DFT results

Formula, Case, Method, Remark, "Bulk-to-segregation-site energy difference for the solute, substitutional in bulk RhAl as reference (negative = exothermic segregation) [eV]"
Rh-site P at the [1-10] symmetric tilt Σ3 (112) grain boundary in CsCl-type RhAl, "substituting on the most open Rh site, one solute atom per 0.87 nm²", r2SCAN meta-GGA, not checked against measurements, -0.78